At the r2SCAN ΔSCF on r2SCAN+rVV10 geometries level, a C atom (bonded to 3 H and Al; one of 2 alike) of intact adsorbed AlMe3 on clean anatase TiO₂(101) (θ = 0.86 nm⁻²) (remark: its lab check passed, but had no case like this) shows a C 1s BE (vs. E_vac of the adsorbate-free surface, one-point calibration to experiment) of 288.01 eV. According to r2SCAN ΔSCF on r2SCAN+rVV10 geometries, a C atom (in a molecule with no bond to the surface; bonded to 2 H, O and C; one of 3 alike) of intact adsorbed (3-aminopropyl)triethoxysilane on β-Si₃N₄(0001) (6.0 NH₂/nm², 6.0 NH/nm²) (θ = 0.67 nm⁻²) (remark: its lab check passed, but had no case like this) has a C 1s BE (vs. E_vac of the adsorbate-free surface, one-point calibration to experiment) of 291.09 eV. At the r2SCAN ΔSCF on r2SCAN+rVV10 geometries level, a C atom (bonded to O and 2 C, and to As of the surface) of intact adsorbed hexafluoroacetylacetone (enol) on bare GaAs(110) (coverage 0.74 per nm²) (remark: its lab check passed, but had no case like this) shows a C 1s BE (vs. E_vac of the adsorbate-free surface, one-point calibration to experiment) of 291.56 eV. According to PBEsol ΔSCF on r2SCAN+rVV10 geometries, a C atom (in C6H14N; bonded to H, N and 2 C; one of 2 alike) of the adsorbed product of the step SiH3(NiPr2) → SiH3* + NiPr2* on bare InAs(110) surface (θ = 0.64 nm⁻²) (remark: its lab check passed, but had no case like this; the product may have lower forms) has a C 1s BE (vs. E_vac of the adsorbate-free surface, one-point calibration to experiment) of 289.80 eV.